Formula; Space group; System; Method; Remark; Energy of formation [eV]
TaCo2Ni; P4/mmm; neutral Ni vacancy (V(Ni)), 32-atom host supercell, chemical potentials taken from the elemental phases; r2SCAN+rVV10; doubtful: it includes the strain energy of another functional's geometry; 2.71
Hf2ZrAgN; P4/mmm; neutral Hf-on-Zr antisite defect (Hf(Zr)), 30-atom host supercell, chemical potentials taken from the elemental phases; MACE-MPA-0 (machine-learned potential); -; 0.07